Calculated properties

Q: What does hybrid DFT (HSE06) give for SrCo3B2 [P6/mmm]?
A: The DOS near EF (about ±0.4 eV) is 0.170 states/eV per atom.

Task: estimate the hybrid DFT (HSE06) result for the (100) surface of CaAl2Te4 [I422] (12.0 Å film).
Answer: specific surface energy 0.12 J m⁻²

Task: estimate the BLYP result for NiAs-type AlAs [P63/mmc] (remark: doubtful).
Answer: DOS near EF (about ±0.4 eV) 0.263 states/eV per atom

Task: estimate the MEAM (force field) result for trigonal Fe₃Co₅ intermetallic [No. 156].
Answer: bulk modulus K 198 GPa

Q: What does evGW0@r2SCAN give for monoclinic lithium hafnium zirconium nitride (Li₂HfZr₃N₆) [No. 8]?
A: The theoretical VBM–CBM gap is 2.66 eV.

Q: What does DFT (r2SCAN) give for Se substituting for S in Ba2S [P4/nmm] (1 in 8)?
A: The DOS near EF (about ±0.4 eV) is 0.766 states/eV per atom.

Task: estimate the DFT (r2SCAN) result for Ag substituting for Zn (12-fold site) in BaZn6Si2 [P4/mmm] (1 in 24).
Answer: substitution energy -0.41 eV

Task: estimate the MS-PBEl result for the (100) surface of YSc2N3 [P4/nmm] (9.8 Å film).
Answer: VBM depth below vacuum 2.89 eV

Q: What does DFT (LDA) give for the (311) surface of fcc Ir [Fm-3m] (13.9 Å film) (remark: doubtful: it includes the strain energy of another functional's geometry)?
A: The specific surface energy is 3.50 J m⁻².

Q: What does DFT (r2SCAN) give for neutral Al_{W} in tetragonal W₂Al₅ intermetallic [No. 127] (cell size N_atoms = 42)?
A: The mean radial displacement of the defect's first coordination shell (positive outward) is 0.033 Å and the largest host-atom relaxation distance is 0.104 Å.

Task: estimate the DFT (r2SCAN) result for the (100) surface plane of tetragonal TiBi₄ intermetallic [No. 124] (thickness t = 13.9 Å) (remark: doubtful).
Answer: DOS near EF (about ±0.2 eV) 0.830 states/eV per atom

Q: What does SOGGA11 give for tetragonal tin telluride (SnTe₃) [No. 123]?
A: The DOS near EF (about ±0.4 eV) is 0.502 states/eV per atom.

Task: estimate the DFT (PBEsol) result for Rb2LiRhH6 [P-3m1].
Answer: lowest optical-branch frequency at the BZ center (negative for an imaginary mode) 58.62 cm⁻¹

Task: estimate the DFT (PBEsol) result for the (001) surface plane of tetragonal Co₂Cu₂Al intermetallic [No. 139] (thickness t = 21.3 Å).
Answer: WF 4.59 eV

Q: What does DFT (r2SCAN) give for the (001) surface plane of orthorhombic NbNi₂ intermetallic [No. 63] (thickness t = 11.0 Å) (remark: doubtful: it includes the strain energy of another functional's geometry)?
A: The specific surface energy is 2.09 J m⁻².

Q: What does DFT (PBEsol) give for Be_{B} in orthorhombic AlIn₂BSb₄ [No. 25] (site fraction 1/4) (remark: doubtful)?
A: The substitution energy is -1.50 eV.

Q: What does DFT (PBEsol) give for triclinic lithium tantalum niobium oxide (LiTaNb₂O₈) [No. 2] (remark: doubtful)?
A: The orientationally averaged effective hole mass (harmonic average) is 2.238 mₑ.

Q: What does hybrid DFT (HSE06) give for the (112̄0) surface plane of trigonal W₃VCN₃ [No. 156] (thickness t = 5.7 Å)?
A: The DOS near EF (about ±0.2 eV) is 0.313 states/eV per atom.

Task: estimate the DFT (PBEsol) result for the (110) surface plane of tetragonal VIr₂Zn intermetallic [No. 123] (thickness t = 5.9 Å) (remark: doubtful).
Answer: DOS near EF (about ±0.2 eV) 0.831 states/eV per atom

Q: What does DFT (r2SCAN) give for Ag6SnSb [P4/mmm]?
A: The DOS near EF (about ±0.4 eV) is 0.277 states/eV per atom.

Task: estimate the r2SCAN+rVV10 result for hexagonal Ru₂Co intermetallic [No. 187].
Answer: DOS near EF (about ±0.2 eV) 0.919 states/eV per atom, DOS spin polarization near EF -11.91 % and maximum local spin moment 1.739 Bohr magnetons

Task: estimate the hybrid DFT (HSE06) result for the (001) surface plane of monoclinic cadmium gallium tin oxide (CdGa₂SnO₆) [No. 15] (thickness t = 11.1 Å).
Answer: VBM depth below vacuum 7.16 eV

Task: estimate the r2SCAN+D3(BJ) result for trigonal barium iridium aluminum oxide (BaIrAlO₆) [No. 149].
Answer: average volume per atom 14.0 Å3/atom

Task: estimate the DFT (LDA) result for a neutral Ga vacancy (site 6 of 6) in Ga2TeSe [P3m1] (36-atom cell, from the pure elements) (remark: doubtful: it includes the strain energy of another functional's geometry).
Answer: E_f 1.89 eV

Q: What does DFT (LDA) give for Y3Si [Pnma]?
A: The DOS near EF (about ±0.4 eV) is 1.274 states/eV per atom.

Q: What does PET-OMat-S (machine-learned potential) give for the (010) surface plane of monoclinic BiSn₂SbTe₅ [No. 8] (thickness t = 6.2 Å)?
A: The specific surface energy is 0.06 J m⁻².

Q: What does DFT (PBEsol) give for orthorhombic titanium tungsten molybdenum boride (Ti₃WMo₂B₄) [No. 38]?
A: The DOS near EF (about ±0.4 eV) is 0.374 states/eV per atom.

Task: estimate the rev-vdW-DF2 result for Pb_{Ge} (site 2 of 3) in tetragonal yttrium copper nickel germanide (Y₂CuNi₃Ge₄) [No. 115] (site fraction 1/12) (remark: doubtful: it includes the strain energy of another functional's geometry).
Answer: substitution energy 2.05 eV

Task: estimate the DFT (r2SCAN) result for neutral Co_{Zr} in tetragonal Zr₂Co₂Au intermetallic [No. 127] (cell size N_atoms = 30) (remark: doubtful: the cells may be in different spin or electronic states, so their differences needn't come from the stated change).
Answer: DOS near EF (about ±0.4 eV) 0.653 states/eV per atom and M_tot per cell 10.61 Bohr magnetons

Q: What does DFT (PBEsol) give for a neutral N interstitial in NbMoPt14 [P4/mmm] (32-atom cell)?
A: The DOS near EF (about ±0.4 eV) is 0.834 states/eV per atom.

Q: What does DFT (LDA) give for the (111) surface plane of L12 titanium trialuminide [No. 221] (thickness t = 6.8 Å)?
A: The DOS near EF (about ±0.2 eV) is 0.577 states/eV per atom.

Task: estimate the DFT (LDA) result for the (112̄0) surface plane of rhombohedral SrMg₂Rh intermetallic [No. 160] (thickness t = 11.5 Å) (remark: doubtful: it includes the strain energy of another functional's geometry).
Answer: specific surface energy 0.87 J m⁻²